Computed values

Within r2SCAN+D3(BJ), Sc incorporated on the W sublattice in hexagonal ordered W$_{0.25}$Mo$_{0.75}$Se$_2$ (P$\bar{6}$m2) (1 in 4) is found to have a cell spin magnetic moment of 0.979 μB and a largest on-site spin moment of 0.181 μB.
A neutral vacant O site (site 1 of 3) in orthorhombic Al1 Fe1 Li2 O4 (Pmn2$_1$) (32-atom cell) was studied in GGA-PBEsol, where its cell spin magnetic moment equals 18 μB and its largest on-site spin moment equals 3.814 μB.
Zn incorporated on the Co sublattice in tetragonal Co1 Ir2 Ni1 (I4/mmm) (20% Zn) was studied in PBEsol+SOC (remark: doubtful), where its cell spin magnetic moment equals 2.756 μB.
Within PBEsol+U, a neutral native O interstitial in rhombohedral NiCO$_3$ (nickel(II) carbonate) (R$\bar{3}$c) (40-atom cell) (remark: not the ground state) is found to have a cell spin magnetic moment of 16 μB and a largest on-site spin moment of 1.759 μB.
A neutral native Li interstitial in trigonal Ba1 Li2 Mn1 O8 V2 (P$\bar{3}$) (42-atom cell) was studied in r2SCAN+rVV10, where its cell spin magnetic moment equals 16 μB and its largest on-site spin moment equals 4.329 μB.
A neutral As vacancy in UAsS (I4/mmm) (30-atom cell) was studied in GGA-PBEsol (remark: doubtful), where its cell spin magnetic moment equals 20.79 μB.
Cl substituting for O (site 1 of 4) in LaLuNb2O8 (P2) (1 in 16) was studied in GGA-PBEsol, where its cell spin magnetic moment equals 0.995 μB and its largest on-site spin moment equals 0.244 μB.
Bi incorporated on the Te sublattice (6-fold site) in orthorhombic La2 Mo1 O12 Te3 (Pnma) (1 in 12) was studied in r²SCAN, where its cell spin magnetic moment equals 1 μB and its largest on-site spin moment equals 0.316 μB.
A neutral F interstitial in SrMn2F6 (P-31m) (27-atom cell) was studied in GGA-PBEsol, where its cell spin magnetic moment equals 29 μB and its largest on-site spin moment equals 4.353 μB.
Within TASK, N incorporated on the O sublattice (site 4 of 8) in monoclinic ordered Hf$_{0.5}$Ti$_{0.5}$GeO$_4$ (Cm) (1 in 24) is found to have a cell spin magnetic moment of 1 μB and a largest on-site spin moment of 0.658 μB.
Within r²SCAN, Cl substituting for O in Na2Ba2UO2S4 (P-1) (1 in 6) is found to have a cell spin magnetic moment of 0.999 μB and a largest on-site spin moment of 1.199 μB.
N incorporated on the O sublattice (site 1 of 2) in rhombohedral Mg1 Mn2 O6 Sn1 (R3) (1 in 24) was studied in r²SCAN, where its cell spin magnetic moment equals 31 μB and its largest on-site spin moment equals 4.051 μB.
Si incorporated on the P sublattice in dugganite-type Pb$_3$Mn$_3$P$_2$TeO$_{14}$ (1 in 4) was studied in r²SCAN (remark: not the ground state), where its cell spin magnetic moment equals 29 μB and its largest on-site spin moment equals 4.234 μB.
A neutral Bi vacancy (site 1 of 3) in Bi3SbSeTe5 (Cm) (30-atom cell) was studied in r2SCAN+D3(BJ) (remark: doubtful), where its cell spin magnetic moment equals 0.336 μB and its largest on-site spin moment equals 0.090 μB.
A neutral vacant N site (6-fold site) in orthorhombic Ca3 Mn1 N3 (Cmcm) (56-atom cell) was studied in HISS (remark: doubtful), where its cell spin magnetic moment equals 1 μB.
Within MGGAC, a neutral vacant Cl site in trigonal Cl6 Li2 Te1 (P$\bar{3}$1m) (27-atom cell) is found to have a cell spin magnetic moment of 1.002 μB and a largest on-site spin moment of 0.398 μB.
Within GGA-PBEsol, Ge substituting for Ga in MnCuGa (P-62m) (1 in 9) (remark: doubtful) is found to have a cell spin magnetic moment of 26.5 μB.
Within GGA-PBEsol, W incorporated on the Hf sublattice in t-hafnia (25% W) is found to have a cell spin magnetic moment of 2 μB and a largest on-site spin moment of 1.080 μB.
A neutral vacant H site (2-fold site) in monoclinic Cu2 F2 H3 K1 O8 P2 (C2/m) (36-atom cell) was studied in GGA-PBEsol, where its cell spin magnetic moment equals 3 μB and its largest on-site spin moment equals 0.475 μB.
Within r2SCAN+D4, Sb incorporated on the Si sublattice in orthorhombic silicon diselenide (1 in 16) is found to have a cell spin magnetic moment of 1 μB and a largest on-site spin moment of 0.196 μB.
Within GGA-PBEsol, Au incorporated on the Co sublattice in hexagonal MnCoGe (1 in 12) (remark: doubtful) is found to have a cell spin magnetic moment of 34.52 μB.
As incorporated on the S sublattice in tetragonal ordered KNaS$_{0.5}$Se$_{0.5}$ (P4mm) (1 in 4) was studied in DFT-LDA, where its cell spin magnetic moment equals 0.999 μB.
Br incorporated on the Si sublattice (site 1 of 3) in orthorhombic BaSi$_2$ (barium disilicide) (Pnma) (1 in 16) was studied in GGA-PBEsol (remark: doubtful), where its cell spin magnetic moment equals 0.333 μB and its largest on-site spin moment equals 0.032 μB.
Within vdW-DF-C09, Au incorporated on the Se sublattice (site 1 of 2) in ε-indium monoselenide (1 in 16) (remark: doubtful: the moment doesn't fit the electron count, so bands are partly filled on this k-mesh) is found to have a cell spin magnetic moment of 0.895 μB and a largest on-site spin moment of 0.166 μB.